{"compound": "Zn6S5Se", "space_group": "P31m", "system": "neutral vacant Zn site (site 2 of 3), 36-atom cell", "method": "r2SCAN+D4", "remark": "doubtful: the moment doesn't fit the electron count, so bands are partly filled on this k-mesh", "net spin magnetic moment per cell [μ_B]": 1.619, "largest atomic spin magnetic moment [μ_B]": 0.287}
{"compound": "perovskite BaSnO3", "system": "Lu substituting for Sn, 1 in 8", "method": "vdW-DF-cx", "remark": "doubtful", "net spin magnetic moment per cell [μ_B]": 0.018, "largest atomic spin magnetic moment [μ_B]": 0.002}